Computed values

I4 Sr1 V1 (P2/m); PET-OMat-S+D3(BJ) (machine-learned potential) (remark: without LO-TO splitting); highest Γ-point phonon frequency 188 cm⁻¹
Ge1 Ru3 Si2 Ti3 (P$\bar{6}$); MACE-MPA-0 (machine-learned potential) (remark: doubtful: it relaxed to a cell whose proportions differ from the given one's by over 8%; without LO-TO splitting); highest Γ-point phonon frequency 435 cm⁻¹